Computed values

| compound | symmetry | case | theory | remark | result |
|---|---|---|---|---|---|
| CuAu-I ordered In0.5Ga0.5As(100) surface | P-4m2, tetragonal | top layer InAs, then GaAs, from the bulk band edges | r²SCAN+rVV10 | - | electron affinity 4.56 eV |
| bixbyite In2O3 | Ia-3 | C on O's site next to F on O's site | PBE0 | the host may rearrange around C_O–F_O(+5); C_O–F_O(+5) may not be converged | transition level above valence band (+5/+3) 2.18 eV |
| double perovskite UMgSr2O6 | - | Mg-on-U antisite | r²SCAN with HSE06 band edges | - | transition level above valence band (-3/-4) 2.37 eV; transition level below conduction band (-3/-4) 1.66 eV |
| K2TeO3 | P-3, trigonal | Te-on-K antisite, Wyckoff site 1b, x = 0, y = 0, z = 0.5, growth conditions minimizing the defect formation energy | r²SCAN with HSE06 band edges | - | formation energy with Fermi level at valence band top (charge -3) 12.42 eV |
| strontium zinc bismuth phosphide (Sr2ZnBiP) | P21/m, monoclinic | C incorporated on the P sublattice | r²SCAN+rVV10 with HSE06 band edges | - | unpaired electrons (charge 0) 1; unpaired electrons (charge -1) 0.00 |
| Sr2PdIn intermetallic | R3m, rhombohedral | - | r²SCAN+rVV10 | - | layer thickness between outermost nuclei 3.90 Å; layer strain when freed 0.8 %; layer spacing in the crystal 7.80 Å; shortest contact between layers 4.59 Å |
| beta-KBH4(110) surface | - | top layer 2 H, then KB, from the bulk band edges | HSE06 | - | electron affinity 0.27 eV |
| magnesium vanadium nitride (Mg2VN3) | Cmc21, orthorhombic | native Mg interstitial | r²SCAN with HSE06 band edges | further charges may be stable | emission width at 300 K (hole capture at charge +1) 0.45 eV |
| matlockite-type SrClF | P4/nmm | Cl vacancy | DD-RSH-CAM | - | transition level above valence band (+1/0) 6.96 eV; transition level below conduction band (+1/0) 2.46 eV; transition level above valence band (0/-1) 7.92 eV; transition level below conduction band (0/-1) 1.50 eV |
| Hg2CuBS4 | I-4, tetragonal | Mn incorporated on the Cu sublattice | r²SCAN with HSE06 band edges | further charges may be stable | unpaired electrons (charge +1) 5 |
| Na5Nd4Si4O16F | I-4 | Zr on Nd's site | r²SCAN with HSE06 band edges | further charges may be stable | unpaired electrons outside 4f shells (charge +1) 0.00; unpaired electrons outside 4f shells (charge 0) 1 |
| Ce3B2N4 | Immm, orthorhombic | - | r2SCAN | - | energy of formation -1.55 eV per atom |